DFT results

With PET-OMat-S+D3(BJ) (machine-learned potential), we obtain for SnGeSSe3 (#156) (-2.4% (0001) biaxial strain, out-of-plane dimension fixed) an E_strain of 13.41 meV atom⁻¹ and an avg. in-plane stress (+ = tension) of -3.934 GPa.

Calculations on Cd3SSeTe (#156) (-3% (11-20) biaxial strain, out-of-plane dimension fixed) with Stillinger-Weber (force field) yield an E_strain of 20.48 meV atom⁻¹ and an avg. in-plane stress (+ = tension) of -4.050 GPa.

Calculations on 2H-CuScO2 (-3% (0001) biaxial strain, out-of-plane dimension fixed) with rigid-ion Morse (force field) yield an E_strain of 22.97 meV atom⁻¹ and an avg. in-plane stress (+ = tension) of -10.35 GPa.

With PBE+D3(BJ), we obtain for Pb2SiGeN4 (P3m1) (+2% biaxial strain in the (0001) plane, other dimensions held) an E_strain of 11.19 meV atom⁻¹ and an avg. in-plane stress (+ = tension) of 5.393 GPa.